Simulation summary

## m-hafnium dioxide, titanium-vacancy pair (Ti_Hf–V_O), charge +2, on the O site with 3 Hf at 2.04 to 2.14 Å, atom: Hf with 6 O at 2.03 to 2.20 Å, 2.3 Å from the defect
r2SCAN ΔSCF results
remark: such values missed their lab check, which had only other elements; the frozen core may make Hf's shifts 10 to 20% too large
core-level Hf 4f binding-energy shift (relative to the perfect crystal): 0.54 eV
initial-state part of the Hf 4f shift (relative to the perfect crystal): 0.54 eV
final-state (screening) part of the Hf 4f shift (relative to the perfect crystal): 0.00 eV